| Compound | Case | Method | Remark | E_TS − [E(DB⁰) + E(H2, gas) + E(h⁺ at Ge VBM)] [eV] |
|---|---|---|---|---|
| threefold-coordinated Ge atom with one dangling bond and three Ge neighbours, near the interface between HfO2 and Ge(001) | 0.7 Å into the Ge from interface 2, the lower (001) face of Ge against HfO2, total charge +1, reaction: Ge-H + H in a bond of the channel → bare Ge + H2 | DFT-HSE06 | one path at one site in one model; an end point may not be fully relaxed; may include a change elsewhere in the stack; more than one step, with one saddle converged; not checked against measurements | 0.97 |
| Ge dangling bond with two Ge and one O back bonds near the Ge(001)/GeO2 interface | 0.9 Å into the Ge from interface 1, total charge +1, reaction: Ge-H + H in a bond of the channel → bare Ge + H2 | HISS | one path at one site in one model; more than one step, with one saddle converged; not checked against measurements | 1.38 |
| a Ge dangling bond (backed by three Ge) near the interface of Al2O3 on Ge(001) | 0.6 Å into the Ge from interface 2, the lower (001) face of Ge against Al2O3, total charge +1, reaction: Ge-H + H in a bond of the channel → bare Ge + H2 | DFT-r2SCAN | one path at one site in one model; an end point may not be fully relaxed; more than one step, with one saddle converged; not checked against measurements | 1.40 |